compound  theory  remark  result
ZnSe(110) [F$\bar{4}$3m] on top of GaP(110) [F$\bar{4}$3m]  r²SCAN+rVV10 with dielectric-dependent hybrid r²SCAN band edges  this method missed its lab check  conduction band offset E$_{c}$(ZnSe) − E$_{c}$(GaP) -0.21 eV
F-43m AlP(110) on I-42d CuGaSe2(110)  r²SCAN+rVV10  this method missed its lab check  conduction band offset E$_{c}$(AlP) − E$_{c}$(CuGaSe$_{2}$) 0.32 eV
CuInS$_{2}$(110) [I$\bar{4}$2d] on top of Si(110) [Fd$\bar{3}$m]  r²SCAN+rVV10  this method missed its lab check  conduction band offset E$_{c}$(CuInS$_{2}$) − E$_{c}$(Si) -0.57 eV
GaSb(110) [F$\bar{4}$3m] on top of CdSe(110) [F$\bar{4}$3m]  hybrid DFT (HSE06)  this method missed its lab check  conduction band offset E$_{c}$(GaSb) − E$_{c}$(CdSe) 0.74 eV